Calculated properties

[r2SCAN+rVV10] CdBr2 on HfSe2: Eb = 11.1 meV Å⁻², interface spacing = 3.52 Å, dipole-induced potential step at the interface = -0.0552 eV
[r2SCAN+rVV10] aluminum(111) [Fm-3m] covered by niobium phosphide (101) [I4_1md], fit 4: work of separation = 2.32 J m⁻², shortest nearest-neighbour distance across the interface = 2.30 Å, contact potential difference Φ(film) − Φ(substrate) = 0.403 eV
[r2SCAN+rVV10 with HSE06 band edges] aluminum phosphide (110) [F-43m]/lead telluride (110) [Fm-3m] stack: valence band discontinuity ΔEv (positive if higher in the film) = -0.441 eV, conduction band discontinuity ΔEc (positive if higher in the film) = 1.44 eV
[r2SCAN] Al3Mn(112) in I4/mmm, non-spin-polarized: vacuum work function = 4.4 eV
[r2SCAN+rVV10] silver indium oxide (01-12) [R-3m] covered by gallium arsenide (110) [F-43m]: work of separation = 0.841 J m⁻², shortest nearest-neighbour distance across the interface = 1.90 Å, interfacial dipole shift = 0.442 eV
[r2SCAN+rVV10 with HSE06 band edges] P-3m1 ZrSe2(0001) on P-6c2 BaTiSi3O9(0001): valence band discontinuity ΔEv (positive if higher in the film) = 2.81 eV, conduction band discontinuity ΔEc (positive if higher in the film) = -1.41 eV
[r2SCAN with hybrid band edges] amorphous Zn0.9Hf0.1O1.1 in contact with gallium nitride (remark: a learned potential made the glass; this method failed a lab check: barrier for electrons): conduction band discontinuity ΔEc (positive if higher in the insulator) = -0.464 eV
[r2SCAN+rVV10] KNdTe2(0001) [R-3m] covered by Ni2In3(0001) [P-3m1] (remark: this method failed a lab check: work of separation): work of separation = 0.493 J m⁻²
[r2SCAN with HSE06 band edges] Ru2Si on an In2AsP(110) substrate (remark: this method failed a lab check: a barrier's change between two contacts on one III–V crystal; this method failed a lab check: a barrier's change between two nitrides or other such compounds on Si or Ge): Schottky barrier Φn = -0.226 eV, Schottky barrier Φp = 0.977 eV
[r2SCAN+rVV10] lanthanum oxychloride (001) [P4/nmm] covered by NdHg(110) [Pm-3m]: shortest nearest-neighbour distance across the interface = 2.84 Å, interfacial dipole shift = 0.287 eV
[r2SCAN+rVV10] aluminum fluoride (01−12) covered by bismuth(0001): equilibrium interface separation deq = 2.07 Å
[r2SCAN+rVV10] lanthanum oxyiodide/bismuth oxybromide vdW heterojunction: Eb = 10.2 meV Å⁻², interface spacing = 3.65 Å, dipole-induced potential step at the interface = 0.00198 eV
[r2SCAN+rVV10] gold(110) [Fm-3m] covered by nickel monoaluminide (110) [Pm-3m]: work of separation = 3.11 J m⁻², shortest nearest-neighbour distance across the interface = 2.60 Å, contact potential difference Φ(film) − Φ(substrate) = -0.0981 eV
[r2SCAN+rVV10] Cr(110) on La-ended La2SiO5(010) (X1 oxyorthosilicate structure): equilibrium interface separation deq = 1.38 Å
[r2SCAN+rVV10] P63/mcm Ti5Si3(10-10) on F-43m TiPtSn(110) (remark: this method failed a lab check: work of separation): work of separation = 3.55 J m⁻²
[r2SCAN+rVV10 with HSE06 band edges] iron platinum (001) [P4/mmm]/TiPtGe(100) [F-43m] (remark: this method failed a lab check: a barrier's change between two metals on one substrate): Schottky barrier Φn = 0.976 eV, Schottky barrier Φp = 0.529 eV
[r2SCAN+rVV10 with HSE06 band edges] scandium nitride (100) [Fm-3m]/InGaN2(010) [Pmc2_1] [wurtzite (10-10)] stack: valence band discontinuity ΔEv (positive if higher in the film) = 0.653 eV, conduction band discontinuity ΔEc (positive if higher in the film) = -0.0181 eV
[r2SCAN+rVV10] Y2BiO2(001) [I4/mmm] covered by zinc(0001) [P6_3/mmc], fit 3: work of separation = 2.12 J m⁻², shortest nearest-neighbour distance across the interface = 2.95 Å, contact potential difference Φ(film) − Φ(substrate) = 0.267 eV
[r2SCAN+rVV10] scandium(III) sulfide (001) [Fddd] covered by niobium(110) [Im-3m] (remark: this method failed a lab check: work of separation): work of separation = 2.01 J m⁻²
[r2SCAN+rVV10] TiRu(100) [Pm-3m] covered by dititanium carbide (100) [Fd-3m]: work of separation = 5.72 J m⁻², shortest nearest-neighbour distance across the interface = 2.02 Å, contact potential difference Φ(film) − Φ(substrate) = -0.131 eV
[r2SCAN+rVV10] barium ditelluride (101) [I4/mcm] covered by Bi2OS2(001) [P4/nmm]: work of separation = 0.427 J m⁻², shortest nearest-neighbour distance across the interface = 3.23 Å, interfacial dipole shift = 0.471 eV
[r2SCAN+rVV10 with HSE06 band edges] Y3Ge4(001) [Cmcm]/NaInSe2(01-12) [R-3m] (remark: this method failed a lab check: a barrier's change between two metals on one substrate): Schottky barrier Φn = 0.218 eV, Schottky barrier Φp = 1.56 eV
[r2SCAN with hybrid band edges] amorphous Al0.9Ho0.1O1.5 in contact with gallium nitride (remark: a learned potential made the glass; this method failed a lab check: barrier for electrons; 4f levels left out): conduction band discontinuity ΔEc (positive if higher in the insulator) = 2.44 eV
[r2SCAN+rVV10 with HSE06 band edges] purple plague (111) contact to platinum disulfide monolayer (remark: the sheet didn't stay whole; this method failed a lab check: a barrier's change between two contacts, against spectra): Schottky barrier Φn = 1.04 eV, Schottky barrier Φp = 1.61 eV